First-principles data

Formula	Symmetry	Theory	Result
cubic GdNiSb	-	r2SCAN with spin–orbit coupling	MAE/V -0.64 MJ/m³; magnetic anisotropy energy (MAE) -0.26 meV per magnetic atom
V2Co2Pd	P4/mbm	r2SCAN with spin–orbit coupling	MAE/V 0.33 MJ/m³; magnetic anisotropy energy (MAE) 0.064 meV per magnetic atom
ZrWCr	Imma	r2SCAN with spin–orbit coupling	MAE/V 0.011 MJ/m³; magnetic anisotropy energy (MAE) 0.0036 meV per magnetic atom
Fe2Ni2Pd2Pt	C2/m	r2SCAN with spin–orbit coupling	MAE/V 0.37 MJ/m³; magnetic anisotropy energy (MAE) 0.054 meV per magnetic atom; anisotropy field B_a 0.82 T; magnetic hardness parameter κ 0.60; theoretical (BH)_max 259 kJ/m³
Fe3TeO8	P2	r2SCAN with spin–orbit coupling	MAE/V 0.036 MJ/m³; magnetic anisotropy energy (MAE) 0.0095 meV per magnetic atom
LaMnRuAs2	I-4m2	r2SCAN with spin–orbit coupling	MAE/V 0.56 MJ/m³; magnetic anisotropy energy (MAE) 0.34 meV per magnetic atom
CoNiPd4	Cmmm	r2SCAN with spin–orbit coupling	MAE/V 0.37 MJ/m³; magnetic anisotropy energy (MAE) 0.096 meV per magnetic atom; anisotropy field B_a 1.6 T; magnetic hardness parameter κ 1.15; theoretical (BH)_max 70 kJ/m³
TaFeRuIr	Pmmm	r2SCAN with spin–orbit coupling	MAE/V 1.34 MJ/m³; magnetic anisotropy energy (MAE) 0.48 meV per magnetic atom
gadolinium fluorosulfide	P4/nmm	r2SCAN with spin–orbit coupling	MAE/V 0.034 MJ/m³; magnetic anisotropy energy (MAE) 0.011 meV per magnetic atom
MgTiCoNi	F-43m	r2SCAN with spin–orbit coupling	MAE/V -0.19 MJ/m³; magnetic anisotropy energy (MAE) -0.063 meV per magnetic atom
MnNi6Zn2	Fmmm	r2SCAN with spin–orbit coupling	MAE/V 0.20 MJ/m³; magnetic anisotropy energy (MAE) 0.043 meV per magnetic atom; anisotropy field B_a 0.67 T; magnetic hardness parameter κ 0.66; theoretical (BH)_max 117 kJ/m³
Ti2FeIrSb2	R3m	r2SCAN with spin–orbit coupling	MAE/V 0.72 MJ/m³; magnetic anisotropy energy (MAE) 0.50 meV per magnetic atom
CrMnIr2	Pmm2	r2SCAN with spin–orbit coupling	MAE/V 6.63 MJ/m³; magnetic anisotropy energy (MAE) 1.1 meV per magnetic atom
NiRu2Ir9	P4/mmm	r2SCAN with spin–orbit coupling	MAE/V 0.61 MJ/m³; magnetic anisotropy energy (MAE) 0.63 meV per magnetic atom; net spin magnetization 0.06 T
ScTiCoRh	P4mm	r2SCAN with spin–orbit coupling	MAE/V -0.0046 MJ/m³; magnetic anisotropy energy (MAE) -0.0017 meV per magnetic atom
NbCoIr	P63/mmc	r2SCAN with spin–orbit coupling	MAE/V 2.30 MJ/m³; magnetic anisotropy energy (MAE) 0.60 meV per magnetic atom
Zr6MnGa2	P-62m	r2SCAN with spin–orbit coupling	MAE/V 0.075 MJ/m³; magnetic anisotropy energy (MAE) 0.085 meV per magnetic atom
Li3GdP2	P-3m1	r2SCAN with spin–orbit coupling	MAE/V -0.62 MJ/m³; magnetic anisotropy energy (MAE) -0.38 meV per magnetic atom
Sc2Co2Ni15	R-3m	r2SCAN with spin–orbit coupling	MAE/V -0.032 MJ/m³; magnetic anisotropy energy (MAE) -0.0026 meV per magnetic atom
Ca2Co3As4	P-4m2	r2SCAN with spin–orbit coupling	MAE/V 0.080 MJ/m³; magnetic anisotropy energy (MAE) 0.026 meV per magnetic atom
HfCoNiPt	Pmmm	r2SCAN with spin–orbit coupling	MAE/V 1.06 MJ/m³; magnetic anisotropy energy (MAE) 0.37 meV per magnetic atom
CuCrW2O8	C2/c	r2SCAN with spin–orbit coupling	MAE/V 0.091 MJ/m³; magnetic anisotropy energy (MAE) 0.074 meV per magnetic atom
Zr2Co5ZnB2	P4/mbm	r2SCAN with spin–orbit coupling	MAE/V 0.17 MJ/m³; magnetic anisotropy energy (MAE) 0.031 meV per magnetic atom
Ca2Ni3IrP4	P-4m2	r2SCAN with spin–orbit coupling	MAE/V -0.39 MJ/m³; magnetic anisotropy energy (MAE) -0.35 meV per magnetic atom